DFT results

At the r2SCAN+rVV10 level, a shorted capacitor of tetragonal (P4mm) KNbO3 (001) between NbO2-ended SrNbO3(001) electrodes (17 cation planes thick, ending in KO, cubic perovskite SrNbO3 strained to fit the film, abrupt single-domain model, polarity named as it started) (remark: the same calculation in HSE06 missed its lab check; the film lost most of its polarization as it relaxed; sensitive to the k-mesh; carriers spilled into the film in r2SCAN+rVV10, so barriers and fields reflect a pinned band edge, not the interface; rough, as the potential in the film isn't linear) shows a Schottky barrier for electrons Φ_Bn (P away from the contact) of -0.46 eV, an electron SBH at the interface on the head side of the polarization vector of -0.45 eV, a hole barrier height for polarization directed away from the interface of 2.40 eV and a Φ_p (P pointing toward the interface) of 2.39 eV. According to r2SCAN, an O atom (bonded to 3 In and 1 Zn at 2.01 to 2.27 Å) in In-Zn-O in the amorphous phase (In:Zn at. ratio 5:1) (no defects, quench #2) (remark: such values missed their lab check; a learned potential made the glass) has a ¹⁷O C_Q of 5.21 MHz and a quadrupolar asymmetry parameter η_Q of 0.18.